Calculated properties

optB88-vdW//rev-vdW-DF2 gives CH3C(CH2)CH2 adsorbed on the Al/Sc-terminated Al3Sc(111) surface (remark: the same calculation in rev-vdW-DF2 missed its lab check) a ΔEf [CH4(g)/H2(g) reference] of 2.86 eV.
LDA on r2SCAN+rVV10 geometries predicts that a T-phase (P42/nmc) HfO2 (110) film with 6 layers of metal ions and vacuum on both sides (indices based on a 3.6 × 3.6 × 5.2 Å unit cell, Cl substituted for 1 O per 26 Å² on each face, 2 Cl per O removed) (remark: not checked against measurements) has a bulk energy of the parent phase with respect to monoclinic P21/c bulk of 114.6 meV per cation.
CCSD(T)//PBE0-D3(BJ) gives the gas-phase reaction V(NtBu)F3 → V(NtBu)F2 + F a bond dissociation enthalpy (BDE) at 298 K of 495.3 kJ/mol.
HSE06 predicts that O interstitial in an amorphous In-Zn mixed oxide (In:Zn = 2:1 by moles of metal) (at a site where it rests at charge 0 as a peroxide ion, with O bonded to Zn at 2.02 Å, In at 2.31 Å, and O bonded to In at 2.12 Å, Zn at 2.15 Å, Zn at 2.16 Å, Fermi level at the conduction band minimum, against ½O2) (remark: a learned potential made the glass; not checked against measurements, and a related check on crystals missed; one site in one model) has a formation energy at charge 0 of 0.85 eV and a formation energy at charge -2 of -0.12 eV.
optB88-vdW//rev-vdW-DF2 gives SiCH₃/Mo(110) (remark: the same calculation in rev-vdW-DF2 missed its lab check) a ΔEf (vs. CH4(g), SiH4(g), H2(g)) of -1.25 eV.
r2SCAN ΔSCF on r2SCAN+rVV10 geometries predicts that a C atom (in a molecule with no bond to the surface; bonded to 3 F and C; one of 2 alike) of intact adsorbed hexafluoroacetylacetone (enol) on amorphous SiO2 bearing 4.1 silicon-bound CH3 groups per square nanometer (at a coverage of 0.69/nm²) (remark: its lab check passed, but had no case like this; one small patch, and a learned potential made the glass; at best metastable, as a reacted form is lower) has a BE(C 1s) relative to E_vac of the surface prior to adsorption (single-line experimental calibration) of 297.58 eV.
PBEsol at r2SCAN's lattice predicts that aluminum-site silicon in α-Al2O3 (charge -1, C3 symmetry, atom: the defect's Si, with 3 O as neighbours) has an Einstein wavenumber ν̃_E in the stiffest direction with the remaining atoms held fixed of 533 cm⁻¹.
RPBE//rev-vdW-DF2 gives RuCl* → Ru* + Cl* on Ru(0001) an activation energy from the adsorbed reactant of 0.77 eV.
r2SCAN on HSE06 geometries predicts that a complex of a nitrogen vacancy and hydrogen at an interstitial site in beta-Si3N4 (net charge +1, electron spin 1/2, host N site with 3 bonds to Si averaging 1.73 Å, symmetry close to Cs) (remark: this charge is never the stable one) has a summed spin population Σρ(H) of 0.21 electrons, a summed spin population Σρ(N) of 0.29 electrons and a summed spin population Σρ(Si) of 0.50 electrons.
r2SCAN+rVV10 on rev-vdW-DF2 geometries gives an ordered monolayer of the amine C8H19N (R-NH2 → RNH2*, R = octyl) on bare TiN(100) (3.2 molecules per nm², 2 per cell) (remark: not checked against measurements) a SAM formation energy per molecule vs the unfunctionalized surface and gas-phase precursor (negative if exothermic) of -1.61 eV and a Φ_bare of 2.79 eV.
r²SCAN predicts that zinc segregated at the Mo(001)∥TiN(001) coincidence interface (solute coverage 1 atom per 0.79 nm², 8:9 coincidence cell, 45° rotation, TiN strained -0.7% and -0.7%) (remark: this method missed its lab check; an idealized interface, with no sites tried inside the TiN) has a Rice-Wang strengthening energy per solute atom (positive = strengthening, negative = embrittling), solute remaining on the Mo surface of 0.09 eV and a change in work of separation per area for cleavage that leaves the solute on molybdenum of 0.02 J m⁻².
one-shot HSE06 on r2SCAN+rVV10 orbitals and geometries gives a slab model of the orthorhombic Pca21 HfO2 (001) surface (free-standing, 6 cation layers) (c-axis polarization, 1×2 cell (52 Å²) containing 1 O vacancy and 2 Nd in place of Hf, the dopants in the outermost cation plane on the P+ side, with 2 OH⁻ adsorbed on P+ and 2 H⁺ on P−) (remark: not checked against measurements) a solution energy (taking up hexagonal Nd2O3 and giving off monoclinic HfO2) of -0.627 eV per Nd.
PBEsol predicts that anatase TiO2 co-doped with 1 Y and 1 Sb on Ti sites per 8 formula units (relaxed to zero stress, lowest-energy configuration sampled, SG P1) (remark: not checked against measurements) has a lowest optical phonon frequency ω(Γ) for the 24-atom cell with no LO-TO correction of 52 cm⁻¹ and a Gamma-point frequency of the top optical branch (24-atom cell, nonanalytic term omitted) of 879 cm⁻¹.
r²SCAN gives an In atom (bonded to 5 O; 3.64 Å from the defect) at an O vacancy (charge +2; the missing O was bonded to 3 In; nearest metals In at 2.2 Å, In at 2.4 Å, In at 2.6 Å, In at 3.2 Å and In at 3.6 Å) in amorphous In2O3 (a-In2O3) (remark: such values missed their lab check, which had only other elements; a learned potential made the glass) a ¹¹⁵In NQCC (C_Q) of -231 MHz and a quadrupolar asymmetry parameter ηQ of 0.63.
PBEsol gives the crystal surface cut parallel to the (4 4 -1) plane of NiAl (Pm-3m) (unreconstructed, vicinal to (110), second most stable step-edge termination (PBEsol, mid-range chemical potentials), lowest-coordinated atom 7-fold Ni, deficit of 0.5 Al atoms per period relative to bulk plus terraces) (remark: not checked against measurements) a specific surface energy (chemical potentials midway between the pure elements' limits) of 2.1 J m⁻².
HSE06 gives Gd,F-codoped polar orthorhombic HfO2 (Pca2₁) with Gd on 3.12% of cation sites and F on 1.56% of anion sites (zero pressure, one Hf31GdO63F SQS) (remark: not checked against measurements; 4f levels left out) a calculated bandgap (counting any defect levels) of 6.1 eV.